{"compound": "ordered AlP0.375As0.625", "space_group": "Cm", "system": "Cm order with 46% unlike pairs", "method": "PET-MAD-S 1.6 (machine-learned potential)", "shear modulus (Hill average) [GPa]": 42.29, "Young's modulus (Hill average) [GPa]": 106.0, "Poisson's ratio (Hill average)": 0.253, "Vickers hardness (empirical estimate) [GPa]": 6.386, "longitudinal speed of sound in a polycrystal [km/s]": 6.301, "transverse speed of sound in a polycrystal [km/s]": 3.622}